First-principles data

* amorphous oxide of In and Ga in the atomic ratio 2:1, O atom (bonded to 2 In and 1 Ga; 3.42 Å from the defect) at an O vacancy (charge 0; the missing O was bonded to 2 In and 2 Ga; nearest metals In at 1.8 Å, Ga at 1.8 Å, In at 2.1 Å, Ga at 2.3 Å and Ga at 3.7 Å): LAK on r2SCAN geometries (remark: such values missed their lab check; a learned potential made the glass) nuclear quadrupole coupling constant C_Q of ¹⁷O 5.22 MHz